Simulation summary

Task: estimate the LAK result for Ba2 Se6 Ti1 Zr1 (P-3m1).
Answer: calculated bandgap 0.00 eV

Q: What does DFT (PBEsol) give for cubic double perovskite Sr2CdWO6 (Fm-3m)?
A: The calculated bandgap is 2.93 eV.